Task: estimate the r²SCAN result for the Cl_O defect in a-Ga-Zn-O (Ga/Zn = 2/1) (charge -1, as a chloride ion, with two electrons trapped near it, with Cl bonded to Ga at 2.18 Å) (remark: a learned potential made the glass).
Answer: largest harmonic vibrational wavenumber with only the defect atoms free to move 348 cm-1 and Bader charge q_Bader of that Cl -0.65 e

Task: estimate the r²SCAN result for a substitutional chlorine impurity (Cl_O) in amorphous In-Ga-Zn-O of composition In:Ga:Zn = 5:1:6 (charge -1, as a chloride ion, with two electrons trapped near it, with Cl bonded to Ga at 2.23 Å, In at 2.66 Å, In at 2.82 Å) (remark: a learned potential made the glass; in a larger cell the conduction band may take its electrons).
Answer: largest harmonic vibrational wavenumber with only the defect atoms free to move 292 cm-1 and Bader charge q_Bader of that Cl -0.61 e

Task: estimate the r²SCAN result for F on O's site in amorphous InGaZnO4 (charge -1, as a fluoride ion, with two electrons trapped near it, with F bonded to Ga at 1.99 Å, Zn at 2.01 Å, In at 2.35 Å) (remark: a learned potential made the glass; in a larger cell the conduction band may take its electrons).
Answer: largest harmonic vibrational wavenumber with only the defect atoms free to move 383 cm-1 and Bader charge q_Bader of that F -0.80 e

Task: estimate the r²SCAN result for chlorine interstitial in a-In2O3 (charge -1, as a chloride ion, with Cl bonded to In at 2.46 Å, In at 2.83 Å) (remark: a learned potential made the glass).
Answer: largest harmonic vibrational wavenumber with only the defect atoms free to move 275 cm-1 and Bader charge q_Bader of that Cl -0.66 e

Task: estimate the r²SCAN result for an H2O impurity (one molecule, intact or as two OH) in amorphous 5:1:3 In-Ga-Zn oxide (charge 0, as two hydroxyls, with O bonded to Zn at 1.93 Å, In at 2.14 Å, and O bonded to In at 2.18 Å, Zn at 2.22 Å, In at 2.25 Å) (remark: a learned potential made the glass).
Answer: largest harmonic vibrational wavenumber with only the defect atoms free to move 3451 cm-1 and Bader charge averaged over those O atoms -1.27 e

Q: What does r²SCAN give for interstitial Cl in amorphous Ga-Zn oxide (Ga:Zn = 1:5) (charge -1, as a chloride ion, with Cl bonded to Zn at 2.33 Å, Zn at 2.46 Å, Zn at 2.58 Å) (remark: a learned potential made the glass)?
A: The largest harmonic vibrational wavenumber with only the defect atoms free to move is 269 cm-1 and the Bader charge q_Bader of that Cl is -0.67 e.

Q: What does r²SCAN give for the F_O defect in a-Ga-Zn-O (Ga/Zn = 1/2) (charge -1, as a fluoride ion, with two electrons trapped near it, with F bonded to Zn at 2.02 Å, Zn at 2.05 Å, Zn at 2.29 Å) (remark: a learned potential made the glass; in a larger cell the conduction band may take its electrons)?
A: The largest harmonic vibrational wavenumber with only the defect atoms free to move is 340 cm-1 and the Bader charge q_Bader of that F is -0.80 e.

Task: estimate the r²SCAN result for the N_O defect in a-In-Zn-O (In/Zn = 2/1) (charge -1, as a nitride ion, with N bonded to In at 2.08 Å, In at 2.11 Å, In at 2.16 Å, In at 2.24 Å) (remark: a learned potential made the glass).
Answer: largest harmonic vibrational wavenumber with only the defect atoms free to move 682 cm-1 and Bader charge q_Bader of that N -1.52 e

Q: What does r²SCAN give for N on O's site in amorphous In-Zn oxide (In:Zn = 1:3) (charge -1, as a nitride ion, with N bonded to Zn at 1.98 Å, In at 2.09 Å, In at 2.11 Å, In at 2.28 Å) (remark: a learned potential made the glass)?
A: The largest harmonic vibrational wavenumber with only the defect atoms free to move is 619 cm-1 and the Bader charge q_Bader of that N is -1.49 e.

Task: estimate the r²SCAN result for a substitutional fluorine impurity (F_O) in amorphous In-Ga-Zn-O of composition In:Ga:Zn = 1:4:1 (charge -1, as a fluoride ion, with two electrons trapped near it, with F bonded to Ga at 1.93 Å, In at 2.24 Å, Zn at 2.32 Å) (remark: a learned potential made the glass).
Answer: largest harmonic vibrational wavenumber with only the defect atoms free to move 413 cm-1 and Bader charge q_Bader of that F -0.80 e

Task: estimate the r²SCAN result for interstitial F in amorphous In-Ga-Zn oxide (In:Ga:Zn = 1:1:4) (charge -1, as a fluoride ion, with F bonded to Zn at 2.24 Å, In at 2.28 Å, In at 2.32 Å, In at 2.59 Å) (remark: a learned potential made the glass).
Answer: largest harmonic vibrational wavenumber with only the defect atoms free to move 333 cm-1 and Bader charge q_Bader of that F -0.81 e

Q: What does r²SCAN give for interstitial Cl in a non-crystalline In-Ga-Zn mixed oxide (In:Ga:Zn = 2:1:1 by moles of metal) (charge -1, as a chloride ion, with Cl bonded to Zn at 2.53 Å, Ga at 2.58 Å, In at 2.68 Å) (remark: a learned potential made the glass)?
A: The largest harmonic vibrational wavenumber with only the defect atoms free to move is 249 cm-1 and the Bader charge q_Bader of that Cl is -0.69 e.